1. ordered Hf<sub>0.5</sub>Zr<sub>0.5</sub>N (space group #166): DFT-PBEsol volume 11.6 Å³ per atom
2. intermetallic MnCoNi<sub>2</sub> (space group #47), uniaxially strained by +0.75% along [010]: PET-OMat-S (machine-learned potential) strain energy 0.225 meV/atom, uniaxial stress (+ tensile, − compressive) 0.898 GPa
3. HfSi<sub>3</sub>O<sub>8</sub> (space group #42): DFT-PBEsol mass density 2.646 g/cm³, average nearest-neighbor distance ⟨d<sub>NN</sub>⟩ 1.642 Å, lattice parameter a 5.462 Å, unit-cell parameter b 12.96 Å
4. α-germanium(II) telluride (space group #160), +2% isotropic strain within the (0001) plane: GW (G0W0 from PBE) calculated E<sub>g</sub> (direct) 0.505 eV
5. intermetallic Ti<sub>3</sub>Pt (space group #223): DFT-PBE electronic density of states near the Fermi level (within about 0.2 eV) 1.249 states/eV per atom
6. tetragonal caesium superoxide: DFT-r2SCAN (remark: doubtful: two programs disagree under PBEsol) distance from oxygen to the closest atom in its first coordination shell 1.342 Å, maximum first-shell O–neighbour separation r<sub>max</sub> 1.342 Å
7. ordered Ge<sub>1.5</sub>Si<sub>1.5</sub>N<sub>4</sub> (space group #6), uniaxially strained by +0.75% along [100]: PET-OMAD-S+D3(BJ) (machine-learned potential) volume 11.3 Å³ per atom
8. calcium subnitride (space group #166): DFT-r2SCAN (remark: doubtful: it includes the strain energy of another functional's geometry) formation enthalpy -0.90 eV per atom